formula & symmetry & case & method & remark & electron band mass [m₀] \\
\hline
Ba$_{8}$As$_{4}$SeS & F$\bar{4}$3m & - & GGA-PBEsol & - & 0.39 \\
LiNbO3-type ZnGeO3 & R3c & - & v2-sregTM & - & 0.23 \\
PbCd$_{3}$Se$_{4}$ & I$\bar{4}$2m & - & r²SCAN & - & 0.51 \\
ordered MgSe$_{0.5}$Te$_{0.5}$ & P4/mmm & - & r²SCAN+SOC & - & 0.26 \\
LaAlWO$_{6}$ & P312 & - & r²SCAN & - & 1.27 \\
SnSSe & P6$_{3}$mc & - & LAK & - & 0.37 \\
Cs$_{5}$HBr$_{4}$ & I4/mmm & - & HISS+SOC & - & 0.53 \\
LuSbO$_{4}$ & P4/nbm & - & r²SCAN & - & 0.37 \\
ordered GeS$_{0.25}$Se$_{0.75}$ & Cmc2$_{1}$ & freestanding sheet, 2-layer & HSE & doubtful & 0.23 \\
CsK$_{2}$CdF$_{5}$ & Immm & - & LDA & - & 0.58 \\
TiMnCoGe & F$\bar{4}$3m & - & r²SCAN & - & 2.25 \\
KMg2Cd2As3 & R-3m & - & r²SCAN & - & 0.07 \\
CaGaAsO & P6$_{3}$mc & - & HSE & doubtful: two programs disagree under PBEsol & 0.28 \\
ReSeTe & P$\bar{1}$ & - & MS-B86bl & - & 1.62 \\
SrCaZn$_{2}$Cl$_{8}$ & I$\bar{4}$ & - & MS0 & - & 0.45 \\
KLi$_{2}$Sb & Pmmn & - & TASK & - & 0.66 \\
Cs$_{4}$Sb$_{2}$O$_{5}$ & Cm & - & r²SCAN & - & 1.00 \\
LiAgHgSnS$_{3}$Te & P1 & - & SG4 & - & 0.11 \\
Sn$_{3}$SiGe$_{2}$N$_{8}$ & Cm & - & rev-vdW-DF2 & - & 0.17 \\
Cs$_{2}$MoOF$_{5}$ & I4mm & - & r²SCAN+D3(BJ) & - & 5.60 \\
MoSSe & R3m & sheet, 1 layer & MS1 & - & 0.47 \\
Mg4Ti2SiGeN8 & Pm & - & MN15-L & - & 1.17 \\
CuCd$_{2}$GaS$_{4}$ & I$\bar{4}$2m & - & PBEsol+D3 & - & 0.12 \\
InAl3Ga2PAs5 & Cm & - & GGA-PBEsol & - & 0.07 \\
KIrS2 & P-3m1 & - & GGA-PBEsol & - & 0.43 \\
AgSbS$_{2}$ & Pnma & - & r²SCAN & - & 0.36 \\
Mg$_{2}$ZnS$_{2}$Se & Cmc2$_{1}$ & - & r²SCAN+D4 & - & 0.23 \\
BSe & P$\bar{3}$m1 & - & r²SCAN+D3(BJ) & - & 0.35 \\
Rb$_{2}$TiBr$_{4}$Cl$_{2}$ & I4/mmm & - & GGA-PBEsol & doubtful & 1.62 \\
KLiTlSb & R3m & - & LDA & doubtful: the gap is so narrow that the bands may be inverted & 0.27 \\
ordered InTe$_{0.5}$Se$_{0.5}$ & Cm & - & LDA & - & 0.18 \\
SrCaIn2Al2Te5Se3 & P1 & - & GGA-PBEsol & - & 0.21 \\